Compound & Symmetry & Method & Result \\
\hline
NbRu2In & Fm-3m, No. 225 & DFT (PBEsol) & enthalpy of formation -0.26 eV per atom \\
ordered Mg0.25Zn0.5Cd0.25Te0.5Se0.5 & Pm, No. 6 & PET-MAD-S 1.6+D3(BJ) (machine-learned potential) & Debye temperature from elastic constants 213.7 K \\